{"compound": "A15 Mo3Sn", "space_group": "Pm-3n", "system": "Au substituting for Mo, 1 in 24", "method": "MACE-MPA-0 (machine-learned potential)", "substitution energy E_sub [eV]": 1.54}
{"compound": "PRuZr", "space_group": "No. 157", "system": "Sb(P) (next to 3 Ru and 6 Zr), 1 in every 9 substituted", "method": "DFT (r2SCAN)", "substitution energy E_sub [eV]": 2.20}